DFT results

r2SCAN+rVV10 gives the Pt(111)/wz-Al0.67Sc0.33N(0001)/Pt(111) heterostructure under short-circuit conditions (8 cation planes thick, ordered alloy with zigzag chains of the rarer cation, fcc Pt strained to fit the film, abrupt single-domain model, with Si in place of all the outermost cations at its top interface, polarized toward the top interface, at the interface that the polarization points toward) (remark: not checked against measurements; an electrode reconstructed; the film reconstructed here) an areal density of contacts from the film's Sc to the electrode's Pt of 3.6 per nm², a shortest length of contacts from the film's Sc to the electrode's Pt of 3.15 Å and a mean length of contacts from the film's Sc to the electrode's Pt of 3.15 Å.
r2SCAN+rVV10 predicts that an inhibitor layer of aniline (bound by aniline + OH* → C6H6N* + H2O) on amorphous HfO2 surface with an OH density of 6.7 nm⁻² (surface cell area 1.19 nm²) (remark: this method missed its lab check on layers' densities and losses; one patch of a glass that a learned potential made; the full layer is unfavourable at 200 °C and 100 Pa) has a reaction energy per added molecule (from 3.3 to 4.2 per nm²) of 0.74 eV and a reaction energy per added molecule (from 4.2 to 5 per nm²) of 1.35 eV.
DFT-PBEsol predicts that the band of the rock of CH3 bonded to Si (mixed with the motion of the slab's own bonds; the higher in wavenumber of 2 such; 11 modes per cell) on amorphous SiO2 with 4.1 Si-CH3 per nm² (1.5 nm² cell) (remark: not checked against measurements; one small patch, and a learned potential made the glass; less sure, as it couples to atoms that were held) has an infrared intensity (per cell, field normal to the surface) of 150 km/mol.
DFT-r2SCAN gives an unsupported Ø 1.21 nm nanowire with [100] axial orientation, made of CoSi (cobalt monosilicide) in P2_13 (48 atoms per unit cell, composition Co24Si24) (remark: magnetic here, unlike the bulk, perhaps spuriously; functionals differ widely on its moments) a largest atomic magnetic moment of 1.18 μB, a lowest atomic magnetic moment (negative if opposed to the largest) of -1.04 μB and a net sum of the atomic magnetic moments (per 48-atom cell) of 1.20 μB.
B3LYP-D4/C-PCM predicts that Si–N bond cleavage by H3PO4 together with H3O⁺ in the silicon nitride cluster model Si(NH2)2F-NHSiH3 in aqueous solution (microsolvated by 3 additional H2O, c(preassociated etchant) = 1 mol/L, associative path) (remark: this method missed its lab check; probably overstates the barrier, as another protonated group would leave first; ωB97M-V's Si-N barriers are far below those from measured etch rates) has a Gibbs energy rise at 25 °C (between the two points that set ωB97M-V's barrier) of 49.2 kJ/mol.
DFT-PBEsol gives the polar Pca2₁ phase of HfO2 with 6.25 cat.% In and compensating vacancies on 1.56% of O sites ((001) film, in-plane biaxial strain -2%, a single quasi-random Hf30In2O63 configuration) (remark: not checked against measurements) a mean static permittivity (at fixed strain) of 20.6, a static permittivity normal to the film (at fixed strain) of 21.8, a mean optical permittivity of 5.11, a static permittivity along the long axis a (at fixed strain) of 18.2, a static permittivity along b (at fixed strain) of 21.6 and a static permittivity along the polar axis c (at fixed strain) of 21.8.
B3LYP-D4/C-PCM gives the third transition state in the aqueous cleavage of the Si-Si bond of SiH(SiH3)2-SiH3 (a cluster model of silicon) by F⁻ with NH4⁺ (3 further explicit waters, etchant at 1 mol/L, its parts already together, associative path; at this point: H transfer) a Si-Si distance (bond to the leaving group) of 4.282 Å and a magnitude of the imaginary frequency of 318 cm-1.
LC-ωPBE-D3(BJ)/SMD//B3LYP-D4 predicts that the aqueous reaction H3PO4 + [SiF3(OB(OH)3)]⁻ → SiF3(OP(O)(OH)2) + [B(OH)4]⁻ (undissociated molecules at 1 mol/L in pure water, no explicit solvent) (remark: checked against only a few measurements) has a Gibbs energy of reaction at 25 °C of 49.9 kJ/mol.